Computed values

- EuPd<sub>3</sub> (space group Pm-3m): r2SCAN colour CIELAB (L*) 72, colour CIELAB (a*) 1, colour CIELAB (b*) 4, colour CIELAB (C*) 4
- ZrV<sub>4</sub>Mo (space group F-43m): r2SCAN elastic constant (C11) 205 GPa, elastic constant (C12) 172 GPa, elastic constant (C44) 30.2 GPa
- NbPd<sub>3</sub>Se<sub>4</sub> (space group P-43m): r2SCAN+rVV10 nearest neighbours (Nb–Se) 2.49 Å, nearest neighbours (Pd–Se) 2.50 Å
- PtAg<sub>6</sub>Au<sub>5</sub> (space group C2/m): r2SCAN mean Bader charge (Pt) -0.29 e, mean Bader charge (Ag) 0.18 e, mean Bader charge (Au) -0.16 e